PBE run on KP₂Pt₂Y [Pmm2], neutral K vacancy (V_K), 24-atom simulation cell finished: mean outward NN displacement Δr around the defect = -0.105 Å, maximum change in position of a host atom = 0.212 Å
PBEsol run on Nb₃O₈Ta [Cmmm], neutral Nb vacancy (V_Nb) (site 1 of 2), 24-atom simulation cell finished: mean outward NN displacement Δr around the defect = 0.125 Å, maximum change in position of a host atom = 0.341 Å
PBEsol run on Ge₂IrNiRu₂ [P4̄m2], (001) surface, film thickness 6.2 Å finished: electron work function = 4.60 eV
PBEsol run on Fe₂Ni [Immm], (010) surface, film thickness 6.8 Å finished: electron work function = 4.57 eV
r²SCAN run on elemental silver [R3̄m], substitutional Au atom (Au_Ag) (site 1 of 2), dopant: Au, 3.7% finished: a = 2.890 Å, unit-cell edge length c = 21.51 Å, average distance from the impurity site to the 12 nearest atoms = 2.906 Å, atomic volume change ΔΩ/Ω0 = -0.157 %
PBE+D3 run on Al₄AsSb₃ [Cm], neutral As vacancy (V_As), supercell size: 32 atoms, reference: pure elements (remark: doubtful: it includes the strain energy of another functional's geometry) finished: formation energy E_f = 3.73 eV
SevenNet-l3i5+D3(BJ) (machine-learned potential) run on matlockite-type BaClF [P4/nmm], neutral Cl vacancy (V_Cl), supercell size: 24 atoms, reference: pure elements finished: formation energy E_f = 3.65 eV
PBE run on O₄TiV [Cmmm], neutral Ti vacancy (Vac_Ti), supercell size: 24 atoms, reference: pure elements finished: formation energy E_f = 7.71 eV
PBEsol run on C11b NbSi2 [I4/mmm], (100) surface, 4.9 Å film (remark: doubtful: it includes the strain energy of another functional's geometry) finished: surface energy per unit area = 2.54 J m-2
r2SCAN+D3(BJ) run on Pt₃Se₅Te [P3m1], neutral antisite Se on the Te sublattice (Se_Te), supercell size: 36 atoms, reference: pure elements finished: formation energy E_f = -0.17 eV
PBEsol run on nickel monogermanide, (100) thin film, roughly 8 Å in thickness, outermost Ge sites occupied by Si finished: average distance from each atom to its closest neighbor = 2.308 Å, thickness d from the bottommost to the topmost atom = 6.842 Å, substituent–host nearest-neighbor distance in the film = 2.283 Å
PBE run on niobium monoarsenide [I4₁md], Zr dopant on a Nb site (Zr_Nb), dopant: Zr, 25% finished: calculated energy gap between occupied and unoccupied states = 0.000 eV
PBEsol run on Ge₂Pd₃PtSi₂ [Cmc2₁] finished: V/N = 15.3 Å³ per atom
HSE06@PBE run on As₂KNaSi [C2] finished: calculated bandgap = 1.56 eV
PBE run on GeSb₂SnTe₅ [Cm], (010) surface, film thickness 9.3 Å finished: electron work function = 4.66 eV
PBEsol run on HfO₆SnZn₂ [R3], Al dopant on a Zn site (Al_Zn) (site 2 of 2), on 1 of 8 sublattice sites finished: calculated largest energy gap near the Fermi level = 2.412 eV, calculated energy gap between occupied and unoccupied states = 0.000 eV